Simulation summary

Formula, Space group, Theory, Bulk modulus B [GPa]
monoclinic AlLa4SiNO8, P21/c, HSE06, 121